First-principles data

Formula & Symmetry & Functional & Remark & Result \\
\hline
tetragonal CuInGeS$_{4}$ & #82 & PBE & - & hole conductivity effective mass (directional harmonic mean) 0.513 m_e \\
monoclinic Sn$_{2}$SiGe$_{3}$ & #8 & r²SCAN & doubtful: it includes the strain energy of another functional's geometry & E$_{f}$ 0.1 eV per atom \\